Calculated properties

The recoil ejection of Si from the surface of α-cristobalite SiO2(101) with 4.9 F per nm² (kick along the outward normal to the Si atom, which has 4 Si-O bonds to the surface and lies 2.44 Å below the highest atom, 1.63 nm² cell at 0 K, one trajectory after a recoil of 32.23 eV) was studied in r2SCAN molecular dynamics, where its rise of the Si (at 3.71 fs) equals 0.54 Å, its rise of the Si (at 7.8 fs) equals 1.07 Å, its rise of the Si (at 11.4 fs) equals 1.50 Å, its rise of the Si (at 16.03 fs) equals 2.02 Å, its rise of the Si (at 21.25 fs) equals 2.53 Å and its rise of the Si (at 27.21 fs) equals 3.05 Å. Within PBE0-D3(BJ) on r2SCAN+rVV10 geometries, the reaction Se-Se + HCl → Se-Cl + H-Se of one molecule with one Se-Se bond in glassy GeSe2 (at one 2.4 Å bond picked for a low transition state, with the attacked Se bonded to 1 Ge and 1 Se, and the leaving Se to 1 Ge and 1 Se at an angle of 94° to the bond) (remark: a learned potential made the glass; the highest of 2 saddles) is found to have a computed gap of the cell at Γ (at the transition state) of 2.27 eV. Within r2SCAN+rVV10, one Kr atom in glassy Nb2O5 (at one cell's bottleneck, in a ring of 6 Nb and 6 O atoms, centred 1.84 Å from the nearest atom of the undisturbed glass, closest contact Kr to O 2.70 Å) (remark: a learned potential made the glass) is found to have a length of the hop over the barrier of 5.3 Å, a largest net move of an atom of the glass in the hop over the barrier of 0.6 Å, a barrier of that single hop from its shallower side (at coarser settings) of 1.87 eV and a barrier of that single hop from its deeper side (at coarser settings) of 2.13 eV. Within HSE06-D3//r2SCAN+rVV10, WCl5-adsorbed hydroxylated m-HfO2 (001) surface, 7.6 bridging OH groups/nm² (undissociated, 0.95 molecules/nm²) (remark: not checked against measurements; a bond of the surface opens) is found to have an adsorption energy (negative if bound) of -3.04 eV. Within r2SCAN+rVV10, the reaction As-As + HF → As-F + H-As of one molecule with one As-As bond in glassy As2Se3 (at one 2.55 Å bond picked for a low transition state, with the attacked As bonded to 2 Se and 1 As, and the leaving As to 2 Se and 1 As at angles of 101° and 103° to the bond, in the product) (remark: a learned potential made the glass) is found to have a Bader charge of the attacked As of 0.99 e, a Bader charge of the leaving As of 0.63 e, a Bader charge of the molecule's F of -0.71 e and a Bader charge of the transferred H of -0.21 e. iridium interstitial in amorphous TiO2 (q = +3 e, Fermi level in mid-gap, arithmetic mean over the global-minimum sites of the cells) was studied in DD-PBE0 on r2SCAN geometries (remark: not checked against measurements; a learned potential made the glass), where its solution energy (against a free Ir atom) equals -6.77 eV. An N atom (bonded to 2 C and Zr; one of 2 alike) of intact adsorbed Zr(NMe2)4 on monoclinic ZrO2(-111) hydroxylated to 4.5 bridged OH groups/nm² (surface coverage 0.75 nm⁻²) was studied in PBEsol ΔSCF on r2SCAN+rVV10 geometries (remark: not checked against measurements; a bond of the surface opens), where its core-level N 1s binding-energy shift (relative to N bonded to 2 C and Zr in gaseous Zr(NMe2)4) equals -0.55 eV. SiH2I2_ad on the CoSi(100) facet terminated by both Co and Si in the presence of 20.5 preadsorbed cobalt atoms per nm² (1.17 nm² surface supercell) was studied in optB88-vdW//rev-vdW-DF2 (remark: the same calculation in rev-vdW-DF2 missed its lab check on clean surfaces; an adsorbed state may be short-lived; it may split as it lands), where its adsorption energy (negative if bound) equals -1.46 eV. The band of the bend of OH bonded to three Al (the highest in wavenumber of 4 such; 2 modes per cell) at the reacting site after the step O-H* + SiMe3(NMe2) → O-SiMe3* + HNMe2 on α-Al2O3(1-102) (hydroxylated, terminal OH: 4.1 nm⁻², bridging OH: 4.1 nm⁻²) (1.2 nm² supercell) was studied in r2SCAN+rVV10 (remark: not checked against measurements; the product may have lower forms), where its infrared intensity (per cell, field normal to the surface) equals 5.3 km/mol. fluorine at a Σ3 (112)[1-10] symmetrical tilt grain boundary in face-centered cubic copper (substitutional (Cu replaced), solute loading 6.39 atoms per nm²) was studied in LAK + Landauer transport (remark: the same calculation in r2SCAN missed its lab check on pure metals' clean boundaries; the solute changed the boundary's structure; may not be converged), where its specific resistance added to the clean boundary's equals 0.873 fΩ m², its specific resistance equals 0.982 fΩ m², its mean electron reflection probability equals 52.5 % and its Landauer conductance per area equals 0.5345 ×10¹⁵ S/m². The etch step (*Si)GeF3 + HF(g) → *SiH + GeF4(g) (HF breaking the last Ge-Si back bond; once the site has reacted with 2 HF) on H-covered Si0.5Ge0.5(100) surface (2×1, 1 H on each dimer atom) (at the Ge atom initially coordinated to three F at 1.73, 1.75 and 1.75 Å and one Si at 2.39 Å, breaking the 2.39 Å bond, 1.22 nm² supercell) was studied in r2SCAN+rVV10 (remark: may include the relief of strain in an etched pit; one random arrangement of the alloy), where its zero-point correction to the reaction energy (from the separated reactants to the separated products) equals 0.00 eV. P on C's site next to vanadium (V, which isn't a vacancy) on Si's site in 4H-SiC (P63mc) (4H polytype, charge 0, spin 1, on the quasi-cubic site of C and the quasi-cubic site of Si, about C3v symmetry, nucleus: C with 4 Si at 1.87 to 1.89 Å, 4.03 Å from the atom with the most spin, mean of 6 alike) was studied in r2SCAN on HSE06 geometries, where its net spin on the atom (in its Voronoi cell) equals 0.007 electrons. the reaction MoO(Cp)* → Mo(Cp)* + O* on Mo(321) was studied in harmonic transition-state theory on RPBE//rev-vdW-DF2 (remark: an adsorbate's ring lies on the surface, and has nearly left its metal), where its log10 of the forward rate constant in s⁻¹ (200 °C) equals 7.2, its log10 of the forward rate constant in s⁻¹ (300 °C) equals 8.2 and its log10 of the forward rate constant in s⁻¹ (400 °C) equals 8.9. Within rev-vdW-DF2, Pt(111) with adsorbed H2O2 (remark: some starts fell apart, so it may be short-lived) is found to have a zero-point energy change on adsorption of 0.02 eV, a net Bader charge on the adsorbate of 0.04 e, a work function change on adsorption (one adsorbate per 1.29 nm²) of -0.03 eV and a highest harmonic wavenumber of the adsorbate of 3490 cm-1. An F atom (in F4S, which has no bond to the surface; bonded to S; accepting an H bond from N; one of 2 alike) of reacted SF6 (split into F4S (with no bond to the surface) and 2 × F (on Ti)) on TiN(111), with a full layer of NH in the places of the next N (coverage 1.08 per nm²) was studied in r2SCAN on r2SCAN+rVV10 geometries (remark: an idealized termination; other products may be lower; a charge-transfer final state, so the main line may lie higher), where its Bader charge of F (with the core hole, counting its charge) equals 0.01 e and its adsorbate's gain of Bader electrons with the core hole (which overstates the charge transfer) equals 0.60. The Si adatom on the (0001) surface of Ru (P63/mmc) (close-packed B step with a triangular microfacet, on unreconstructed stepped (01-19) with terraces averaging 10.5 Å wide between alternating A- and B-type steps, one Si every 8.1 Å along the step) was studied in PBEsol (remark: the same calculation in r2SCAN+rVV10 missed its lab check), where its binding energy to the step (from its best terrace site to its best step site, positive if it gathers at steps) equals 0.83 eV, its change in the step energy per length (on moving the Si from the terrace to the step) equals -103 meV/Å, its log10 of the ratio of its best step site's occupancy to its best terrace site's (dilute Boltzmann estimate at 25 °C) equals 14.0, its log10 of the ratio of its best step site's occupancy to its best terrace site's (dilute Boltzmann estimate at 200 °C) equals 8.8 and its log10 of the ratio of its best step site's occupancy to its best terrace site's (dilute Boltzmann estimate at 400 °C) equals 6.2. Within PBEsol on HSE06 geometries, carbon replacing oxygen next to lanthanum replacing hafnium in HfZrO4 (Pc) (polar orthorhombic phase, Hf and Zr in alternate (001) planes, charge 0, spin 1/2, on the O site with 2 Hf and 2 Zr at a mean 2.19 Å, about C1 symmetry, nucleus: La with 7 O at 2.29 to 2.79 Å and 1 C at 2.58 Å, part of the defect, 2.58 Å from the atom with the most spin) (remark: this charge is never the stable one; the isotropic part lacks core polarization) is found to have an isotropic ¹³⁹La hyperfine coupling a of -14.2 MHz and an axial ¹³⁹La hyperfine coupling b (A∥ = a + 2b) of 7.32 MHz. The etch reaction CuO(s) + 2 HCl(g) + PMe3(g) → CuCl2(PMe3)(g) + H2O(g) of bulk CuO (P21/c) was studied in RPBE//r2SCAN+rVV10 (remark: only r2SCAN+rVV10 has a lab check's verdict; r2SCAN+rVV10 distorts this crystal's cell), where its overall reaction energy per atom removed equals -1.84 eV. a dangling bond on a Si atom bonded to three N, with Cl added, near the interface of Si3N4 on the polar orientations of Al0.25Ga0.75N (Si3N4/Al0.25Ga0.75N interface #2 (N-polar, (000-1)), 5.1 Å on the amorphous Si3N4 side) was studied in HISS (remark: one site in one model; the site was built around H, so may be tight; a lower structure may be missing; not checked against measurements), where its passivation reaction energy (negative if exothermic) exchanging atoms with Cl2 molecules (Fermi level at mid-gap of Al0.25Ga0.75N) equals -2.55 eV and its passivation reaction energy (negative if exothermic) from HCl, releasing 1/2 H2 (Fermi level at mid-gap of Al0.25Ga0.75N) equals -1.53 eV. Within r²SCAN, carbon replacing nitrogen next to carbon replacing nitrogen in cubic BN (q = 0) is found to have a Bader charge of N (mean over 2 atoms 3.8 Å from the defect's centre) of -2.15 e. An In atom (neighbours O at 2.12, 2.20, 2.22, 2.26 and 2.44 Å; H at 1.81 Å; nearest metal Zn at 3.19 Å; 1.8 Å from the defect) at interstitial H (charge -1; as H on metal; nearest metals In at 1.8 Å, Zn at 2.2 Å, Zn at 2.5 Å, In at 2.7 Å and In at 3.0 Å) in amorphous In-Zn oxide (In:Zn = 2:1) was studied in r²SCAN (remark: such values missed their lab check, which had only other elements; a learned potential made the glass; usually not the lowest form at this charge; includes a lasting rearrangement of the glass), where its quadrupole coupling C_Q of ¹¹⁵In equals -304 MHz and its field-gradient asymmetry η equals 0.62. V adatom on free-standing 1T-phase PtSe2 monolayer with a single Pt monovacancy (where the adatom comes to rest from above, 2D periodic sheet model with 47 atoms) was studied in r2SCAN+rVV10, where its highest filled level relative to the vacuum (on the atom's side) equals -4.57 eV and its lowest empty level relative to the vacuum (on the atom's side) equals -4.34 eV. a single Sn adatom on Si(100)-(2×1), with one Cl on each dimer atom was studied in HSE06+D3(BJ)//r2SCAN+rVV10 (remark: the same calculation in r2SCAN+rVV10 missed its lab check on metal adatoms; the adatom is metastable, as it's lower once it enters or rearranges the surface; D3's coefficients switch near this geometry), where its adsorption energy from the free atom (negative if bound) equals -1.468 eV. the reaction Ir(EtCp)(chd)* → Ir(cyclo[C(CHCH3)CHCHCHCH])(chd)* + H* on Ir(111) precovered with 5.6 CO per nm² (1.61 nm² cell, chd: 1,3-cyclohexadiene) was studied in harmonic transition-state theory on rev-vdW-DF2 (remark: this method missed its lab check on clean surfaces' barriers; may be too fast, as any rise to the separated fragments isn't counted), where its log10 of the forward rate constant in s⁻¹ (200 °C) equals 5.4, its log10 of the forward rate constant in s⁻¹ (300 °C) equals 6.7 and its log10 of the forward rate constant in s⁻¹ (400 °C) equals 7.6. An O atom (bonded to 3 Ga; 3.10 Å from the defect) at interstitial H (charge -1; as a hydroxyl; nearest metals Ga at 2.5 Å, Ga at 2.5 Å, Ga at 2.8 Å, Ga at 2.9 Å and Ga at 3.1 Å) in non-crystalline Ga2O3 was studied in r²SCAN (remark: not checked against measurements; a learned potential made the glass; metals trap two of the electrons; without the cell's charged background, about 0.2 eV higher per unit of positive charge; with the core hole its sign may differ), where its initial-state O 1s binding-energy shift (relative to its element's mean in the defect-free film) equals -0.36 eV and its initial-state O 1s binding-energy shift (relative to the same atom without the defect) equals -0.17 eV. I elimination, SiIOCH(CH2N(CH3)2)(CH3)* → SiOCH(CH2N(CH3)2)(CH3)* + I*, on Ni/Si-terminated NiSi(010) (b < a < c axis convention) was studied in r2SCAN+rVV10//rev-vdW-DF2 (remark: the same calculation in rev-vdW-DF2 missed its lab check), where its activation barrier from the adsorbed reactant equals 0.31 eV. the reactant complex of the gas-phase insertion WOF4 + SiHCl → WO(SiHClF)F3 (singlet) was studied in PBE0-D3(BJ)//ωB97X-D3(BJ) (remark: not checked against measurements), where its enthalpy at 298 K relative to the separated reactants equals -63.2 kJ/mol. Within ωB97M-V/SMD//B3LYP-D4, the aqueous cleavage of the Si-Ge bond of SiH2-Ge on an edge of a ten-atom cage cut from silicon and capped with H, as on a (100) face, with Si elsewhere (a cluster model of SiGe) by F⁻ (extra explicit waters: 3, etchant: 1 M, mechanism: associative) (remark: this method missed its lab check) is found to have an electronic energy of the reactant complex relative to the separated reactants of -27.4 kJ/mol, an electronic energy of the first transition state relative to the separated reactants (Si-F forms) of -15.0 kJ/mol, an electronic energy of the first intermediate relative to the separated reactants (adduct) of -27.4 kJ/mol, an electronic energy of the second intermediate relative to the separated reactants (with the bond broken and a new group on the center) of -15.9 kJ/mol, an electronic energy of the third transition state relative to the separated reactants (Si-O forms and H transfer) of 28.8 kJ/mol and an electronic energy of the product complex relative to the separated reactants of -72.1 kJ/mol. the reaction Rh(C2H4)2(acac)* → Rh(C2H4)2* + acac* on Rh(111) precovered with 5.1 C2H5 per nm² (1.57 nm² cell, acac: acetylacetonate) was studied in optB88-vdW//rev-vdW-DF2 (remark: the same calculation in rev-vdW-DF2 missed its lab check on clean surfaces' barriers; DFT didn't follow the whole path; it binds differently on the clean surface), where its energy of the transition state less that on the clean surface, both relative to the gas equals 3.90 eV. Rh_1 on W(100) was studied in PBEsol (remark: the same calculation in r2SCAN+rVV10 missed its lab check on metal adatoms), where its adsorption energy from the free atom (negative if bound) equals -7.419 eV. Within harmonic transition-state theory on optB88-vdW//rev-vdW-DF2, the reaction N2* → 2 N* on Al/Cu-terminated θ-CuAl2(101) (remark: the same calculation in rev-vdW-DF2 missed its lab check on barriers) is found to have a log10 of the forward rate constant in s⁻¹ (200 °C) of 7.0, a log10 of the forward rate constant in s⁻¹ (300 °C) of 7.4, a log10 of the forward rate constant in s⁻¹ (400 °C) of 7.6 and a log10 of the reaction probability per collision from the gas (300 °C) of -4.7. A Ga atom (bonded to 4 O; 3.20 Å from the defect) at interstitial H (charge -1; as a hydroxyl; nearest metals Zn at 2.3 Å, Ga at 2.5 Å, In at 2.7 Å, In at 3.0 Å and Ga at 3.1 Å) in a-InGaZnO (In:Ga:Zn = 2:3:1) was studied in r²SCAN (remark: not checked against measurements; a learned potential made the glass; it may ionize in a larger cell; metals trap two of the electrons, and in HSE06 such forms are almost never as stable as charge +1; includes a lasting rearrangement of the glass; without the cell's charged background, about 0.2 eV higher per unit of positive charge; with the core hole its sign may differ), where its initial-state Ga 1s binding-energy shift (relative to its element's mean in the defect-free film) equals -0.54 eV and its initial-state Ga 1s binding-energy shift (relative to the same atom without the defect) equals 0.05 eV.